Calculations on a neutral missing Al atom (site 2 of 2) in aluminum tantalum niobium oxide Al4TaNb3O16 (Immm) (24-atom cell, μ_i = μ_i(pure element)) with LAK (remark: doubtful: it includes the strain energy of another functional's geometry) yield a formation enthalpy of 13.0 eV.

With rev-vdW-DF2, we obtain for a 2D form of Sn2SbS2I3 (Cmc2_1) (2-layer stack) a hole effective mass (harmonic mean over directions) of 1.746 m_e.

With PBE+D3(BJ), we obtain for the magnesium zinc chloride MgZnCl4 (C2/m) an average volume per atom of 22 Å³ per atom.

Calculations on the (100) surface plane of copper gallium sulfide CuGaS2 (Pmn2_1) (d_slab = 3.8 Å) with PBE+D3 yield a calculated bandgap of 1.1 eV. In the lab, bulk CuGaS2 (chalcopyrite, I-42d) shows a band gap of 2.53 eV (298 K, direct).

Calculations on the cobalt ruthenium silicide CoRuSi4 (Pmmn) with DFT (PBE) yield a near-Fermi-level density of states (DOS, window half-width ≈ 0.4 eV) of 0.298 states/eV per atom.

With HSE06@PBE, we obtain for a sheet of W2Se3Te (C2/m) (1 layer) (remark: doubtful) an E_vac − E_CBM of 3.0 eV.

With DFT (PBEsol), we obtain for a Si3CSn2(010) slab (Imm2) (d_slab = 5.9 Å) an average nearest-neighbor distance of 2.204 Å, a film thickness (nucleus to nucleus) of 4.058 Å and a minimum nearest-neighbour distance of 1.998 Å.

Calculations on a (001) thin film of CuZr2 intermetallic (thickness of about 11 Å, with substitution of the outermost Zr by Hf) with optB86b-vdW yield a workfunction of 4.2 eV.

With PBE+D3(BJ), we obtain for the (0001) surface of corundum-type In2O3 (R-3c) (4.9 Å film) an IP of 5.6 eV. When In2O3 (Ia-3) is measured, the ionisation energy is 8.15 eV.

Calculations on Al on the Sn site (site 1 of 2) in SnGeSiN4 (Pm) (on 1 of 4 sublattice sites) with PET-OMat-S+D3(BJ) (machine-learned potential) yield an energy of substitution of -2.9 eV.

Calculations on Zr5TiO6 (P-6) with DFT (PBE) yield an average volume per atom of 13 Å³ per atom.

With SevenNet-0+D3(BJ) (machine-learned potential), we obtain for HfGeZrTiO8 (I-4) a bulk modulus B_0 of 211 GPa.